{"formula": "baddeleyite-type hafnium dioxide", "case": "niobium–aluminum complex (Nb_{Hf}–Al_{Hf}), charge -1, spin 1/2, about C1 symmetry, nucleus: Al with 6 O at 1.85 to 2.11 Å, part of the defect, 3.77 Å from the atom with the most spin", "xc": "HSE06", "quadrupole coupling eQVzz/h of ²⁷Al [MHz]": -3.04, "field-gradient asymmetry η": 0.64, "net spin on the atom (in its Voronoi cell) [electrons]": 0.001}
{"formula": "alpha-quartz silicon dioxide", "sg": "P3₂21", "case": "vacancy–carbon complex (V_{O}–C_{Si}), net spin 0 μB at charge +2 and 1 μB at charge +1, in a metastable form at charge +1", "xc": "HISS", "remark": "one charge is never the lowest (negative U); an unsure charge correction; other motions may carry the capture; such barriers missed their lab check, and real ones can be far lower", "Marcus capture barrier (electron capture at charge +2) [eV]": 0.20}